First-principles data

PtSb on ZnO(0001) by r²SCAN with HSE06 band edges (remark: this method failed its lab check) => electron injection barrier -0.32 eV, hole injection barrier 2.82 eV
Ba on Ga2AsP(110) by DFT-r2SCAN => specific interfacial energy -2.02 J m⁻²
rhombohedral PtTe(0001)/tetragonal HgCdTe2(001) [zincblende (100)] stack by r²SCAN+rVV10 (remark: this method failed a lab check: work of separation) => work of separation W_sep 0.32 J m⁻²
SrHfO3/SrZrO3 heterostructure, (001) orientation, at the in-plane lattice constant of SrZrO3 by a dielectric-dependent hybrid + spin-orbit coupling => valence band offset of SrHfO3 with respect to SrZrO3 0.020 eV, computed band gap Eg of SrHfO3 6.427 eV, computed band gap Eg of SrZrO3 5.925 eV
P6/mmm YSi2(10-11) on P21/m ZrSe3(001) by r²SCAN+rVV10 => shortest nearest-neighbour distance across the interface 2.45 Å, interface dipole (ID) -0.69 eV
cubic CdSe(100) covered by tetragonal SnO(001) by r²SCAN+rVV10 with HSE06 band edges => valence band offset of SnO with respect to CdSe 0.69 eV, conduction band offset of SnO with respect to CdSe -0.45 eV
W(110) (Im-3m)/orthorhombic Ta3N5(110) stack by r²SCAN+rVV10 => shortest nearest-neighbour distance across the interface 2.08 Å, interface dipole (ID) 0.85 eV
hexagonal Dy(10-10)/cubic Y2O3(110) stack by r²SCAN+rVV10 (remark: this method failed a lab check: work of separation) => work of separation W_sep 2.14 J m⁻²
NiSb on c-BN(001) by DFT-r2SCAN => specific interfacial energy 4.84 J m⁻²
rhombohedral PtCoO2(11-20)/cubic PdSb2(100) stack by r²SCAN+rVV10 => work of separation W_sep 1.47 J m⁻², shortest nearest-neighbour distance across the interface 2.27 Å, contact potential difference Φ(PtCoO2) − Φ(PdSb2) 0.16 eV
CaO(110)–W(110) interface by r²SCAN+rVV10 => interfacial separation 2.28 Å
Fe(110) on Ga2O3(100) (β-gallia structure) by r²SCAN+rVV10 => interfacial separation 2.16 Å